First-principles data

* AuCu2PSe4 [I-42m, no. 121]: r2SCAN+D4+SOC formation energy -0.11 eV/atom